Simulation summary

- CuPt-ordered In₀.₅Ga₀.₅As, neutral missing In atom, 28-atom simulation cell, with respect to the elemental phases: optB86b-vdW (remark: doubtful: it includes the strain energy of another functional's geometry) defect formation energy 2.32 eV
- ordered Mo₀.₅W₀.₅S₂, neutral missing W atom in a sheet, 36-atom simulation cell, with respect to the elemental phases: PBEsol defect formation energy 7.40 eV
- In₂GaAs₂Sb in P3m1, neutral missing In atom (site 4 of 4), 36-atom simulation cell, with respect to the elemental phases: LDA (remark: doubtful: it includes the strain energy of another functional's geometry) defect formation energy 1.95 eV
- cadmium telluride (CdTe) in P3m1, neutral missing Cd atom, 36-atom supercell, Cd-rich conditions: PET-OMat-S (machine-learned potential) defect formation energy 2.09 eV